Simulation summary

compound	space group	case	method	energy of substitution [eV]
Pb6SeTe5	P-3m1	substitutional Sb impurity at the Pb site (site 3 of 3), 1 in 18	DFT-PBEsol	1.21